When an isolated pair of neutral Si and As atoms (lowest electronic state found, head-on collision, by centre-of-mass energy) is calculated with scalar-relativistic MP2 (remark: not checked against measurements), the distance of closest approach at 1000 eV is 0.4871 Å and the distance of closest approach at 3000 eV is 0.3217 Å.
When a surface Zn atom (bonded to 3 O, and to C and Zn of the adsorbate; 1.4 Å below the adsorbate-free surface's top heavy atom) beside intact adsorbed ZnEt2 on bare a-InGaZnO₄ (adsorbed at a surface density of 0.86 × 10¹⁴ per cm²) is calculated with r²SCAN ΔSCF on r²SCAN+rVV10 geometries (remark: its lab check passed, but had no case like this; one small patch, and a learned potential made the glass; at best metastable, as a reacted form is lower), the ΔEB(Zn 2p3/2) relative to the substrate line is 0.23 eV, the initial-state contribution to the Zn 2p3/2 core-level shift relative to the substrate peak is 0.41 eV and the final-state relaxation term in BE(Zn 2p3/2) − BE(substrate Zn 2p3/2) is -0.18 eV.
When an O atom (of a hydroxyl; neighbours Zn at 2.04 Å (which has 4 O), In at 2.21 Å (6 O), In at 2.27 Å (5 O); H at 0.981 Å; 0.98 Å from the defect) at interstitial H (charge +1; as a hydroxyl; nearest metals Zn at 2.4 Å, Zn at 2.5 Å, In at 2.6 Å, In at 2.7 Å and In at 2.9 Å) in non-crystalline In-Zn oxide of metal composition In:Zn = 2:1 is calculated with r²SCAN ΔSCF (remark: a learned potential made the glass; without the cell's charged background, about 0.2 eV higher per unit of positive charge), the ΔBE(O 1s) relative to the O mean in the defect-free film is 2.26 eV.
We ran r²SCAN+rVV10 with spin–orbit coupling on O-site vacancy in a freestanding two-dimensional BiOCl monolayer (remark: one charge is never the lowest in HSE06 (negative U); such values missed their lab check) and found that its (+2/+1) level relative to the valence band maximum is 2.00 eV, its (+2/+1) level's depth below the conduction band minimum is 0.84 eV, its ε(+2/+1) vs. vacuum is -5.73 eV, its (+1/0) level relative to the valence band maximum is 1.73 eV, its (+1/0) level's depth below the conduction band minimum is 1.12 eV and its ε(+1/0) vs. vacuum is -6.01 eV.
We ran PBEsol on r²SCAN geometries on substitutional Sn on the Si site at a stacking fault on the (0001) plane in tantalum disilicide (TaSi₂) [P6₂22] (fault vector 1/6[21̄1̄0]) (remark: not checked against measurements) and found that its ΔE_seg (site adjacent to the fault plane, nearest position, negative = segregation favored) is -0.134 eV and its segregation energy at the lowest-energy site near the fault (negative = bound) is -0.295 eV.
We ran DFT-r2SCAN on Hf₀.₅Zr₀.₅O₂, polar orthorhombic phase (Pca21) ((001) film, biaxial strain ε = 0%, one Hf₁₆Zr₁₆O₆₄ quasirandom cell, lowest-lying unconstrained +P to −P path found, 32 f.u.) (remark: not checked against measurements) and found that its polarization switching barrier is 36.3 meV per formula unit.
We ran DFT-r2SCAN on W [Im-3m] (in compression along [111], other stresses relaxed) and found that its (V − V0)/V0 at 0.8% strain in compression is -0.3 %, its (V − V0)/V0 at 2% strain in compression is -0.9 %, its (V − V0)/V0 at 4% strain in compression is -1.7 %, its (V − V0)/V0 at 6% strain in compression is -2.6 %, its (V − V0)/V0 at 8% strain in compression is -3.7 % and its (V − V0)/V0 at 10% strain in compression is -4.7 %.
We ran one-shot HSE06 on r²SCAN+rVV10 orbitals and geometries on an m-HfO₂ (111) slab in vacuum (P21/c, 5 cation layers) (HCl coverage of 3 per 49 Å² on each side) (remark: not checked against measurements; sensitive to the arrangement of H; the k-mesh can miss a band edge) and found that its electron affinity (EA) from the bulk conduction band minimum, higher-vacuum-level face is 3.27 eV and its electron affinity (EA) based on the bulk conduction band edge, on the side where the vacuum level is lower is 3.21 eV.
When the gas-phase dissociation B(NMe2)2 → B(NMe2) + NMe2 is calculated with ωB97M-V//ωB97X-D3(BJ) (remark: not checked against measurements), the BDE at 0 K is 3.15 eV.
When amorphous MoN with one Mo atom replaced by Ru (averaged over the different sites) is calculated with PBEsol on r²SCAN geometries (remark: not checked against measurements; a learned potential made the glass), the substitutional formation energy referenced to bulk Ru and bulk Mo is 1.39 eV.
We ran HSE06 on r²SCAN geometries on a Ga atom (with a share of the trapped electrons; neighbours O at 1.86, 1.99, 2.03 and 2.07 Å; nearest metal Ga at 2.61 Å; 1.84 Å from the defect) at an O vacancy (charge 0; the missing O was bonded to 3 Ga; nearest metals Ga at 1.6 Å, Ga at 1.8 Å, Ga at 2.4 Å, Zn at 2.7 Å and Ga at 3.5 Å) in non-crystalline In–Ga–Zn oxide with [In]:[Ga]:[Zn] = 1:2:1 (remark: such values missed their lab check; a learned potential made the glass) and found that its ⁷¹Ga NMR quadrupolar coupling parameter C_Q is 20.6 MHz and its quadrupolar asymmetry parameter ηQ is 0.82.
When a shorted capacitor of wurtzite AlN (0001) between Al(111) electrodes (10 cation planes thick, fcc Al strained to fit the film, abrupt single-domain model, at the interface that the polarization points away from) is calculated with r²SCAN+rVV10 (remark: not checked against measurements; an electrode reconstructed), the areal number density of film N to electrode Al contacts is 12.0 per nm², the shortest N(film)–Al(electrode) distance is 1.91 Å, the mean interfacial bond length between film N and electrode Al is 1.93 Å, the surface density of atomic contacts between the film's aluminum and the electrode's aluminum is 1.7 per nm², the length of the closest film–electrode Al···Al contact is 2.90 Å and the mean interfacial contact distance d(Al–Al) between film and electrode is 2.90 Å.